DFT results

Compound, Space group, System, Method, Remark, Workfunction [eV]
orthorhombic NbTa₁₁ (010) surface, Cmmm, d_slab = 13.9 Å, DFT-r2SCAN, -, 4.84
Hf4NbS10, C2/m, "sheet, 1 layer", r2SCAN+D3(BJ), -, 5.47
orthorhombic AlIr₂Mg₂ (010) surface, Immm, d_slab = 5.6 Å, DFT-PBEsol, -, 3.93
V2Pt3S3Se7, -, sheet, DFT-PBEsol, doubtful: it relaxed to a cell whose proportions differ from the given one's by over 8%, 4.87
hexagonal GaZn₂Rh (0001) surface, P6₃/mmc, d_slab = 7.9 Å, HSE12s, -, 4.12
Nb2W8Mo, C2/m, "(100) surface, 15.6 Å film", DFT-PBEsol, -, 3.94
tetragonal Zr₄CN (110) surface, I4₁md, d_slab = 8.1 Å, DFT-PBEsol, -, 3.14
hexagonal ZnPtSr (11-20) surface, P-6m2, d_slab = 10.8 Å, DFT-HSE06, -, 3.02
PdBaGe₃, -, "(100) slab, ca. 9 Å thick, outermost palladium exchanged for platinum", DFT-r2SCAN, -, 3.75
VMoS₄, -, "chlorine incorporated on the sulfur sublattice (Cl(S)) (next to 2 Mo and 1 V) in a sheet, site fraction 1/24", HISS, doubtful, 6.18
trigonal AlZnNi₄Zr₂ (10-10) surface, P-3m1, d_slab = 10.5 Å, DFT (LDA), -, 3.94
HfAu4Ga, -, "(100) film, about 7 Å thick ({110} on the underlying tetragonal axes)", DFT-HSE06, -, 4.78
tetragonal AlCu₂LaMg (100) surface, I-4m2, d_slab = 8.3 Å, DFT-r2SCAN, -, 3.42
HfZr4C4N, I4/mmm, "(001) surface, 11.6 Å film", r2SCAN+D3(BJ)+SOC, -, 3.54
orthorhombic In₂RuMg (110) surface, Cmcm, d_slab = 9.7 Å, DFT-r2SCAN, -, 3.66
rhombohedral NiIr (10-10) surface, R-3m, d_slab = 6.1 Å, rev-vdW-DF2, -, 5.32
monoclinic Sn₂In₂Cu (010) surface, C2/c, d_slab = 11.5 Å, DFT-PBEsol, -, 4.04
tetragonal Ga₃In (100) surface, I4/mmm, d_slab = 4.1 Å, DFT-PBEsol, doubtful, 4.12
tetragonal PtIrZr₄ (101) surface, P4/mcc, d_slab = 6.3 Å, DFT-HSE06, -, 3.73
orthorhombic NbTa₂P (010) surface, Cmcm, d_slab = 4.8 Å, r2SCAN+SOC, -, 4.32
monoclinic MnRhSe₄, P2/m, "atomically thin sheet, layer count 2", DFT (LDA), -, 5.63
Y5Ir4Ni, P4/mmm, "(110) surface, 7.1 Å film", BLYP, -, 2.86
monoclinic SnTaSe₄, C2/m, "atomically thin sheet, layer number N = 1", vdW-DF-C09, doubtful, 5.41
orthorhombic Al₃Cu₂CoZrSc₂ (010) surface, Amm2, d_slab = 17.0 Å, DFT (LDA), -, 3.52